We ran r2SCAN meta-GGA on AgAuSe2 in C2/m, monoclinic and found that its CIE L* is 72, its CIELAB red-green coordinate a* is 2, its CIELAB b* is 3 and its CIELAB chroma is 4.
We ran r2SCAN meta-GGA on LaSF (lanthanum fluorosulfide) in P-6m2, hexagonal and found that its La 5d orbital occupancy per atom is 1.4, its centre of gravity of the occupied La 5d states with respect to the top of the valence band is -3.27 eV, its La 4f orbital occupancy per atom is 0.2, its centre of gravity of the occupied La 4f states with respect to the top of the valence band is -2.43 eV, its S 3p orbital occupancy per atom is 4.7 and its centre of gravity of the occupied S 3p states with respect to the top of the valence band is -1.08 eV.
We ran r2SCAN meta-GGA on cubic tantalum nitride and found that its Fermi-level density of states is 0.37 per eV per atom.
When NaTlAgCl3 in P21/m is calculated with r2SCAN meta-GGA, the r2SCAN band gap without spin-orbit coupling is 2.75 eV.